Within r2SCAN+U, triclinic Am₂CoO₄ (P1̄, triclinic) is found to have a number of electrons in occupied 2p states per O atom of 4.9 and an occupied O 2p band center relative to the Fermi level of -4.19 eV.
Within r2SCAN+rVV10, monoclinic AgSe₃SrTm (P2₁/m, monoclinic) is found to have a number of electrons in occupied 4d states per Ag atom of 9.8, a centroid of the occupied Ag 4d PDOS (E_VBM = 0) of -4.13 eV, a number of electrons in occupied 5d states per Tm atom of 1.9, a number of electrons in occupied 4p states per Se atom of 4.9 and a centroid of the occupied Se 4p PDOS (E_VBM = 0) of -2.47 eV.
rhombohedral CeNaPo₂ (R3̄m, rhombohedral) was studied in r2SCAN+rVV10, where its magnitude of the Ce spin magnetic moment with spin-orbit coupling equals 1.06 μ_B.
orthorhombic CoNiPtTa (Pmmm, orthorhombic) was studied in r2SCAN, where its maximum spin moment within an atomic sphere equals 0.87 μ_B.
Within r2SCAN+rVV10, C26H10F2N4S2 (P-1) is found to have a stiffness matrix element C11 of 23.5 GPa, a stiffness matrix element C12 of 7.1 GPa, a stiffness matrix element C13 of 5.2 GPa, a stiffness matrix element C22 of 24.8 GPa, a stiffness matrix element C23 of 12.4 GPa and a stiffness matrix element C33 of 37.4 GPa.
monoclinic As₂BaO₆ (C2/c, monoclinic) was studied in r2SCAN, where its CBM effective mass equals 0.53 m_0.
Within r2SCAN, orthorhombic Au₂BiPb (Amm2, orthorhombic) is found to have an abs. cross section per particle volume (small sphere in water, 400–700 nm) of 13 μm²/μm³ and an abs. cross section per particle volume (small sphere in water, 700–1350 nm) of 2.9 μm²/μm³.
trigonal CIn₂NNb₄ (P3̄m1, trigonal) was studied in r2SCAN, where its interband ε2 at 3 eV equals 18 and its interband ε2 at 5 eV equals 12.
Within r2SCAN+rVV10, monoclinic AlInS₃ (P2₁/m, monoclinic) is found to have an electron effective mass along the b axis of 0.35 m_0, an effective mass of electrons in the [101̄] direction of 1.2 m_0 and an effective electron mass at 22° to the [101] direction of 2.9 m_0.
Within r2SCAN, orthorhombic Mg₂MnNpO₈ (Cmmm, orthorhombic) is found to have a volume of 11.1 Å³/atom.
orthorhombic CeGdS₃ (Pnma, orthorhombic) was studied in r2SCAN, where its spin splitting between the valence band edges equals 1.07 eV and its energy separation between the spin-up and spin-down conduction band minima equals 0.06 eV.
Within r2SCAN+rVV10, monoclinic Se₇Sn₄U (Cm, monoclinic) is found to have a formation energy of -0.68 eV atom⁻¹.
Within r2SCAN+rVV10, orthorhombic S₄SnSr₂ (Cmmm, orthorhombic) is found to have an electron effective mass along c of 0.23 m_0, an electron effective mass along the b axis of 0.41 m_0 and an a-axis electron effective mass of 0.45 m_0.
Within r2SCAN+U, orthorhombic Co₂F₈Fe (Fmm2, orthorhombic) is found to have an electron DOS mass mde of 7.1 m_0, an effective density of states in the conduction band at 300 K of 4.7e+20 per cm³, an energy separation to the next conduction band of the same spin of 0.19 eV, a valence-band density-of-states effective mass of 36 m_0, a hole effective density of states (Nv) at 300 K of 5.5e+21 per cm³ and a spacing between the uppermost valence band and the next one of like spin of 0.00 eV.
Within r2SCAN, monoclinic As₄CrV (Cm, monoclinic) is found to have a stiffness matrix element C11 of 239 GPa, a stiffness matrix element C12 of 44.7 GPa, a stiffness matrix element C13 of 30.8 GPa, a stiffness matrix element C22 of 176 GPa, a stiffness matrix element C23 of 52.4 GPa and a stiffness matrix element C33 of 189 GPa.
Within r2SCAN, tetragonal Ni₉Sn₂Ta (P4/mmm, tetragonal) is found to have a shortest Ni–Ni distance of 2.54 Å, a first-neighbor distance r(Ta–Ni) of 2.54 Å and a first-neighbor distance r(Ni–Sn) of 2.60 Å.